{"formula": "amorphous GaZnO_x (Ga/Zn = 2/1)", "case": "O atom (bonded to 2 Ga and 1 Zn; 3.22 Å from the defect) at interstitial H (charge -1; as a hydroxyl; nearest metals Ga at 2.4 Å, Zn at 2.5 Å, Zn at 3.1 Å, Ga at 3.1 Å and Zn at 3.2 Å)", "xc": "r2SCAN meta-GGA", "remark": "not checked against measurements; a learned potential made the glass; it may ionize in a larger cell; metals trap two of the electrons; without the cell's charged background, about 0.2 eV higher per unit of positive charge; with the core hole its sign may differ", "ΔEB(O 1s, initial state) with respect to the pristine-film O average [eV]": -0.25, "initial-state O 1s core-level shift (CLS) from the same atom's binding energy in the pristine structure [eV]": -0.36}
{"formula": "amorphous GaZnO_x (Ga/Zn = 5/1)", "case": "O atom (bonded to 3 Ga; 2.96 Å from the defect) at interstitial H (charge -1; as H on metal; nearest metals Ga at 1.5 Å, Ga at 2.7 Å, Ga at 2.8 Å, Ga at 3.2 Å and Zn at 3.4 Å)", "xc": "r2SCAN meta-GGA", "remark": "not checked against measurements; a learned potential made the glass; usually not the lowest form at this charge; without the cell's charged background, about 0.2 eV higher per unit of positive charge; with the core hole its sign may differ", "ΔEB(O 1s, initial state) with respect to the pristine-film O average [eV]": 0.24, "initial-state O 1s core-level shift (CLS) from the same atom's binding energy in the pristine structure [eV]": 0.04}
{"formula": "amorphous Ga-Zn oxide (Ga:Zn = 1:5)", "case": "O atom (bonded to 4 Zn; 3.91 Å from the defect) at an O vacancy holding one H (charge -1; as H on metal; the missing O was bonded to 1 Ga and 3 Zn; nearest metals Ga at 1.6 Å, Zn at 1.8 Å, Zn at 2.1 Å, Zn at 2.7 Å and Ga at 3.2 Å)", "xc": "r2SCAN meta-GGA", "remark": "not checked against measurements; a learned potential made the glass; metals trap two of the electrons, and in HSE06 such forms are almost never as stable as charge +1; without the cell's charged background, about 0.2 eV higher per unit of positive charge; with the core hole its sign may differ", "ΔEB(O 1s, initial state) with respect to the pristine-film O average [eV]": -0.47, "initial-state O 1s core-level shift (CLS) from the same atom's binding energy in the pristine structure [eV]": 0.00}
{"formula": "amorphous In-Zn oxide (In:Zn = 1:5)", "case": "O atom (bonded to 1 In and 3 Zn; 2.69 Å from the defect) at an O vacancy (charge +2; the missing O was bonded to 1 In and 3 Zn; nearest metals Zn at 2.4 Å, Zn at 2.5 Å, Zn at 2.7 Å, Zn at 3.1 Å and In at 3.1 Å)", "xc": "r2SCAN meta-GGA", "remark": "not checked against measurements; a learned potential made the glass; includes a lasting rearrangement of the glass; without the cell's charged background, about 0.2 eV higher per unit of positive charge; with the core hole its sign may differ", "ΔEB(O 1s, initial state) with respect to the pristine-film O average [eV]": 0.27, "initial-state O 1s core-level shift (CLS) from the same atom's binding energy in the pristine structure [eV]": 0.22}
{"formula": "amorphous InGaO_x (In/Ga = 1/1)", "case": "O atom (bonded to 1 In and 2 Ga; 2.08 Å from the defect) at an O vacancy holding two H (charge +2; as one H on metal and a hydroxyl; the missing O was bonded to 2 In and 1 Ga; nearest metals Ga at 1.8 Å, In at 2.3 Å, In at 2.9 Å, In at 3.7 Å and Ga at 3.7 Å)", "xc": "r2SCAN meta-GGA", "remark": "not checked against measurements; a learned potential made the glass; without the cell's charged background, about 0.2 eV higher per unit of positive charge; with the core hole its sign may differ", "ΔEB(O 1s, initial state) with respect to the pristine-film O average [eV]": 0.30, "initial-state O 1s core-level shift (CLS) from the same atom's binding energy in the pristine structure [eV]": 0.33}
{"formula": "low-density amorphous structure of InGaZnO4 at 4.75 grams per cubic centimetre", "case": "O atom (bonded to 1 In, 1 Ga and 1 Zn; 3.73 Å from the defect) at two interstitial H from a split H2 (charge 0; as one H on metal and a hydroxyl; the metals nearest to either H are Zn at 1.9 Å, In at 1.9 Å, Ga at 2.4 Å, In at 2.5 Å and Zn at 3.2 Å)", "xc": "r2SCAN meta-GGA", "remark": "not checked against measurements; a learned potential made the glass; with the core hole its sign may differ", "ΔEB(O 1s, initial state) with respect to the pristine-film O average [eV]": 0.27, "initial-state O 1s core-level shift (CLS) from the same atom's binding energy in the pristine structure [eV]": 0.42}
{"formula": "amorphous InZnO_x (In/Zn = 5/1)", "case": "O atom (bonded to 3 In; 3.37 Å from the defect) at interstitial H (charge -1; as a hydroxyl; nearest metals Zn at 2.4 Å, In at 2.6 Å, In at 2.6 Å, In at 2.7 Å and In at 2.9 Å)", "xc": "r2SCAN meta-GGA", "remark": "not checked against measurements; a learned potential made the glass; metals trap two of the electrons, and in HSE06 such forms are almost never as stable as charge +1; includes a lasting rearrangement of the glass; without the cell's charged background, about 0.2 eV higher per unit of positive charge; with the core hole its sign may differ", "ΔEB(O 1s, initial state) with respect to the pristine-film O average [eV]": -0.27, "initial-state O 1s core-level shift (CLS) from the same atom's binding energy in the pristine structure [eV]": 0.16}
{"formula": "amorphous 2:3:1 indium-gallium-zinc oxide", "case": "O atom (bonded to 2 Ga and 1 Zn; 3.91 Å from the defect) at interstitial H (charge +1; as a hydroxyl; nearest metals Zn at 2.5 Å, Ga at 2.6 Å, In at 2.6 Å, In at 2.7 Å and In at 2.7 Å)", "xc": "r2SCAN meta-GGA", "remark": "not checked against measurements; a learned potential made the glass; without the cell's charged background, about 0.2 eV higher per unit of positive charge; with the core hole its sign may differ", "ΔEB(O 1s, initial state) with respect to the pristine-film O average [eV]": -0.14, "initial-state O 1s core-level shift (CLS) from the same atom's binding energy in the pristine structure [eV]": 0.15}
{"formula": "amorphous InGaO_x (In/Ga = 2/1)", "case": "O atom (bonded to 4 In; 3.65 Å from the defect) at interstitial H (charge +1; as a hydroxyl; nearest metals In at 2.5 Å, In at 2.5 Å, In at 2.8 Å, In at 3.0 Å and In at 3.1 Å)", "xc": "r2SCAN meta-GGA", "remark": "not checked against measurements; a learned potential made the glass; without the cell's charged background, about 0.2 eV higher per unit of positive charge; with the core hole its sign may differ", "ΔEB(O 1s, initial state) with respect to the pristine-film O average [eV]": 0.19, "initial-state O 1s core-level shift (CLS) from the same atom's binding energy in the pristine structure [eV]": 0.07}